First-principles data

formula	symmetry	case	method	remark	result
Ni₂AuGa	#123	-	GGA-PBEsol	doubtful: the average over energy may be far from the value at the Fermi level itself, and can even change the other way	density of states N(E) averaged over approximately EF ± 0.4 eV 0.681 states/eV per atom
BaRh3Ge2	Imma	neutral Rh vacancy (site 1 of 2), 36-atom cell	r²SCAN	-	density of states N(E) averaged over approximately EF ± 0.4 eV 0.371 states/eV per atom
In₂S	#166	-	DFT-LDA	-	density of states N(E) averaged over approximately EF ± 0.4 eV 0.334 states/eV per atom
Y6C2PS3	C2/m	-	TM	-	density of states N(E) averaged over approximately EF ± 0.4 eV 0.174 states/eV per atom
ordered W₀.₂Mo₀.₈N	#187	O dopant on a N site (ON) (site 3 of 3), substituted fraction x = 1/20	DFT-LDA	-	density of states N(E) averaged over approximately EF ± 0.4 eV 0.534 states/eV per atom
Y₆SiTe₃S₂	#12	-	r²SCAN	-	density of states N(E) averaged over approximately EF ± 0.4 eV 0.366 states/eV per atom
Nb₂CuC MAX phase	-	W dopant on a Nb site (WNb), substituted fraction x = 1/16	GGA-PBEsol	-	density of states N(E) averaged over approximately EF ± 0.4 eV 0.645 states/eV per atom
Sc₃ZrN₄	#65	neutral N vacancy (VN) (next to 4 Sc and 2 Zr), cell size N_atoms = 32	r2SCAN+D3(BJ)	-	density of states N(E) averaged over approximately EF ± 0.4 eV 0.196 states/eV per atom
CaY₂HfAs₄	#10	Ta dopant on a Hf site (TaHf), substituted fraction x = 1/4	HSEsol	-	density of states N(E) averaged over approximately EF ± 0.4 eV 0.130 states/eV per atom
IrRhNi2	I-4m2	Pd substituting for Ir, 1 in 9	BEEF-vdW	-	density of states N(E) averaged over approximately EF ± 0.4 eV 1.552 states/eV per atom
TaSn₃SSe₇	#156	Nb dopant on a Ta site (NbTa), substituted fraction x = 1/4	HSEsol	-	density of states N(E) averaged over approximately EF ± 0.4 eV 0.167 states/eV per atom
AgCuAl₆	#225	neutral Cu-on-Al antisite (CuAl), cell size N_atoms = 32	MS-PBEl	doubtful	density of states N(E) averaged over approximately EF ± 0.4 eV 0.357 states/eV per atom
LaPt₂PdSi₂	#12	-	GGA-PBEsol	-	density of states N(E) averaged over approximately EF ± 0.4 eV 0.488 states/eV per atom
Y4As3Te	P63/mmc	-	r2SCAN+SOC	-	density of states N(E) averaged over approximately EF ± 0.4 eV 0.249 states/eV per atom
Zr₂Ta₂WC₅	#8	Hf dopant on a Zr site (HfZr) (site 2 of 2), substituted fraction x = 1/6	HSE	-	density of states N(E) averaged over approximately EF ± 0.4 eV 0.229 states/eV per atom
CaMg₂Au₂	#10	-	MGGAC	-	density of states N(E) averaged over approximately EF ± 0.4 eV 0.433 states/eV per atom
β1-Cu₃Al	#225	Zn dopant on a Cu site (ZnCu) (next to 8 Cu), 8.33% Zn doping	optPBE-vdW	doubtful	density of states N(E) averaged over approximately EF ± 0.4 eV 0.299 states/eV per atom
ordered Zr₀.₅Ti₁.₅Ge	#107	-	r2SCAN+SOC	-	density of states N(E) averaged over approximately EF ± 0.4 eV 0.937 states/eV per atom
Ti₄GeC₂Bi	#187	-	r²SCAN	-	density of states N(E) averaged over approximately EF ± 0.4 eV 0.587 states/eV per atom
Mg₂RuGa₃	#166	Al dopant on a Ga site (AlGa), substituted fraction x = 1/12	r²SCAN	-	density of states N(E) averaged over approximately EF ± 0.4 eV 0.376 states/eV per atom
CaCo6As4	P-6m2	Fe substituting for Co (11-fold site), 1 in 18	HSE	-	density of states N(E) averaged over approximately EF ± 0.4 eV 0.218 states/eV per atom; spin polarization around the Fermi energy 33.63 %; total magnetic moment per cell 27.08 Bohr magnetons; maximum site-projected spin moment 2.899 Bohr magnetons
Hf₅In₃	#65	neutral Hf vacancy (VHf) (site 3 of 3), cell size N_atoms = 32	r2SCAN+D3(BJ)	-	density of states N(E) averaged over approximately EF ± 0.4 eV 0.782 states/eV per atom
Ca₂RuSi₂	#12	-	HISS	-	density of states N(E) averaged over approximately EF ± 0.4 eV 0.364 states/eV per atom
CdI2-type ZrTe₂	-	Lu dopant on a Zr site (LuZr), substituted fraction x = 1/9	DFT-LDA	-	density of states N(E) averaged over approximately EF ± 0.4 eV 0.290 states/eV per atom